Calculations on a selenium atom occupying an iodine lattice site in a sheet of CaI2 (1-in-24 replacement) with PBEsol yield an electron affinity χ of 5.99 eV.

Calculations on the (11-20) surface of CaSnTeO6 (space group P312, no. 149) (thickness t = 10.6 Å) with HSE06 yield an electron affinity χ of 4.74 eV.

Calculations on the (11-20) surface of TlCdSbBr6 (space group P312) (3.6 Å film) with PBEsol yield an electron affinity χ of 4.23 eV.

With r²SCAN+D3(BJ)-ATM, we obtain for the (010) surface of CuCdAlS3 (space group Cm, no. 8) (thickness t = 3.8 Å) an electron affinity χ of 3.37 eV.

Calculations on the (100) surface of AgCd2AlSe4 (space group I-42m) (9.0 Å film) with HISS yield an electron affinity χ of 4.49 eV.

Calculations on a tellurium atom occupying an iodine lattice site in a sheet of RhClI2 (1-in-16 replacement) with HSE12s (remark: doubtful) yield an electron affinity χ of 5.00 eV.

With r²SCAN+rVV10, we obtain for the (110) surface of In2AlP3 (space group Cmc21) (4.0 Å film) an electron affinity χ of 3.40 eV.

Calculations on the (100) surface of Ga5N2P3 (space group Imm2, no. 44) (thickness t = 3.6 Å) with HSE06 yield an electron affinity χ of 3.28 eV.

Calculations on a sheet of InSb3S6 (space group P21/m) (1 layer) with r²SCAN+D3(BJ) yield an electron affinity χ of 4.55 eV.

Calculations on the (010) surface of ordered Mg0.2Hg0.8Te (space group R3m, no. 160) (thickness t = 6.9 Å) with HSE06 (remark: doubtful: the cell's symmetry or starting geometry may have kept it from a lower structure) yield an electron affinity χ of 3.82 eV.

Calculations on the (11-20) surface of KCaBiI6 (space group P312, no. 149) (thickness t = 15.8 Å) with HSE06 yield an electron affinity χ of 3.87 eV.

Calculations on the (010) surface of K2CuNbSe4 (space group Fddd, no. 70) (thickness t = 16.7 Å) with LDA yield an electron affinity χ of 3.66 eV.

Calculations on the (110) surface of K5H3F2 (space group C2/m, no. 12) (thickness t = 14.6 Å) with PBEsol yield an electron affinity χ of 0.86 eV.

With HISS, we obtain for the (110) surface of MgHN (space group Ama2, no. 40) (thickness t = 7.0 Å) an electron affinity χ of 1.84 eV.

With HSE06, we obtain for the (11-20) surface of LiBaP (space group P6_3/mmc, no. 194) (thickness t = 11.2 Å) an electron affinity χ of 2.01 eV.

With PBEsol, we obtain for the (100) surface of Ta2NbO6 (space group P4_2/mnm, no. 136) (thickness t = 9.9 Å) an electron affinity χ of 4.74 eV.